formula & symmetry & system & functional & remark & result \\
\hline
corundum-type gallium oxide & - & under biaxial strain of -1.2% in the (10$\bar{1}$0) plane & HSE06 hybrid DFT & doubtful & hole conductivity effective mass (directional harmonic mean) 1.289 m0 \\
GeMgO$_{5}$Sn & #15 & - & vdW-DF-cx & - & hole conductivity effective mass (directional harmonic mean) 2.362 m0 \\
ordered CdS$_{0.25}$Se$_{0.75}$ & #25 & - & r2SCAN meta-GGA & - & hole conductivity effective mass (directional harmonic mean) 0.280 m0; G$_{VRH}$ 15.69 GPa; Hill-averaged Young's modulus 42.89 GPa; Hill-averaged Poisson ratio 0.367; polycrystalline longitudinal elastic wave velocity v$_{l}$ 3.736 km s⁻¹ \\
C$_{2}$H$_{6}$N$_{4}$Se$_{2}$ & #14 & under biaxial strain of +1% in the (001) plane & r2SCAN+D3(BJ) & - & hole conductivity effective mass (directional harmonic mean) 1.383 m0 \\